Within PET-OMAD-S (machine-learned potential), AgPd8 (space group I4/mmm, No. 139) is found to have a Hill-averaged shear modulus GH of 39.16 GPa, a Young's modulus (Voigt–Reuss–Hill average) of 109.8 GPa, a C11 of 258.4 GPa, a C12 of 126.7 GPa, a C13 of 174.6 GPa and a C33 of 209.4 GPa.
the orthorhombic-I ZrO2(010) surface (film thickness 5.0 Å) was studied in DFT-PBEsol, where its surface energy per unit area equals 1.59 J/m². Experiment gives ZrO2 (monoclinic, P21/c) a mean surface energy of 1.9 J/m² (surface enthalpy, derived from experimental data).
Within MACE-MPA-0 (machine-learned potential), Cd_Mg (site 1 of 4) in AlIn2Mg9 (space group P4/mmm, No. 123) (substituted fraction x = 1/36) is found to have an energy of substitution of -0.08 eV.
Within DFT-HSE06, S substituting for O (site 3 of 4) in Cu4In3GaO8 (space group P2/m) (1 in 16) is found to have an energy of substitution of 2.62 eV.
Within DFT-HSE06, the Ti3Zr3GeSi2(10-10) surface (space group P-62m, No. 189) (film thickness 6.1 Å) (remark: doubtful: it includes the strain energy of another functional's geometry) is found to have a surface energy per unit area of 2.59 J/m².
Within DFT-r2SCAN, a neutral Se vacancy (site 4 of 4) in CsCr5Se8 (space group C2/m) (28-atom cell, from the pure elements) is found to have a formation enthalpy of 2.37 eV.
Within PBEsol+SOC, Cu2PdCo5O2 (space group I4/mmm, No. 139) is found to have a magnetic moment of 0.64 μB/atom.
Within DFT-HSE06, Te_Bi in BiCuSr (space group P-6m2, No. 187) (substituted fraction x = 1/8) is found to have a D(E) averaged from about 0.4 eV below to about 0.4 eV above EF of 0.220 states/eV per atom.